Q: What does mTASK give for the (010) face of Cs$_2$PdS$_2$ (Immm) (thickness t = 11.0 Å)?
A: The electron affinity (EA) is 2.14 eV.

Q: What does PET-OMat-S+D3(BJ) (machine-learned potential) give for the (11$\bar{2}$0) face of Ce$_2$N$_2$Se (P$\bar{3}$m1) (thickness t = 7.8 Å)?
A: The γ$_{surf}$ is 1.23 J/m².